First-principles data

1. Bi2O2S [I4/mmm]: r2SCAN+D4 volume 17.5 Å³ per atom
2. CuSn3O4 [P4mm]: PBE+D3(BJ) (remark: not the ground state) volume 17.0 Å³ per atom
3. InGaN2 [P3m1]: r2SCAN electron effective mass 0.08 electron masses
4. GaAlO3 [Pm-3m]: PBEsol density 5.006 g/cm³, mean distance to the nearest neighbour 1.968 Å, lattice constant a 3.634 Å, mean distance from the Ga site to its 12 nearest neighbours 2.570 Å
5. CaF2-type CoSi2: PBE lowest optical phonon at the zone centre (negative if imaginary) 325.1 cm⁻¹
6. CdZnW2O8 [P2], +1% uniaxial strain along [010]: HSE06@PBE computed smallest direct gap 4.761 eV
7. Ba2MnHgS4 [P4/mmm], spins ferromagnetic: LDA magnetic moment 0.53 μB per atom
8. PdCo2NiSi8 [C2/m]: r2SCAN density of states within about 0.4 eV of the Fermi level 0.181 states/eV per atom
9. Zr2N2S [P63/mmc]: PET-MAD-S 1.6 (machine-learned potential) shear modulus (Hill average) 56.89 GPa, Young's modulus (Hill average) 152.5 GPa, elastic constant C11 253.0 GPa, elastic constant C12 158.6 GPa, elastic constant C13 89.58 GPa, elastic constant C33 260.3 GPa
10. CuCl [I4_1/amd], +2.4% uniaxial strain along [100]: HSE06 computed band gap 2.80 eV; vs observed: unstrained CuCl (γ, cubic): band gap = 3.4 eV (direct, at low temperature)
11. Sn3ZrPtS7 [I4mm]: PBE (remark: doubtful: it includes the strain energy of another functional's geometry) formation energy -0.41 eV per atom
12. hcp Cu: EAM (force field) bulk modulus 143 GPa; vs observed: Cu (Fm-3m): bulk modulus = 140 GPa (293 K, soft)
13. Ag2AuAsCl6 [Fm-3m]: WC density of states within about 0.2 eV of the Fermi level 0.125 states/eV per atom
14. HfNbO4 [R-3m], +3.6% uniaxial strain along [0001], other dimensions held: r2SCAN computed band gap 0.00 eV
15. ReMoS2Se2 [P3m1]: r2SCAN (remark: doubtful: it includes the strain energy of another functional's geometry) formation energy -0.52 eV per atom
16. RhPd [P4/mmm], -3.6% uniaxial strain along [110]: SCAN volume 14.0 Å³ per atom
17. Cu2O [Pn-3m]: PBEsol+SOC computed smallest direct gap 0.474 eV; vs observed: band gap = 2.1 eV (298 K)
18. Sn4S7Se [R3m]: PBE (remark: doubtful) hole mass (harmonic mean over directions) 0.996 m_e
19. MnZnS2 [Cm], +2% biaxial strain in the (010) plane, other dimensions held: LDA largest spin moment on one atom 3.877 μB
20. Au3Sb [Pmm2]: r2SCAN density of states within about 0.2 eV of the Fermi level 0.298 states/eV per atom, mean Fermi velocity 8.851 10⁵ m/s
21. Li4Au2AgAl [R-3m]: PBEsol formation energy -0.37 eV per atom
22. ZrTi2N3 [I4/mmm], -2% biaxial strain in the (001) plane: PBE volume 10.3 Å³ per atom
23. Cs2Se, sheet: PBEsol electron affinity 0.96 eV
24. anatase-type ZrO2 [I41/amd]: r2SCAN (remark: doubtful) hole mass (harmonic mean over directions) 1.206 m_e